Computed values

Zr3PdPt2Zn3In3 (Imm2) by r2SCAN meta-GGA => average distance from Pd to its 8 nearest neighbors 2.859 Å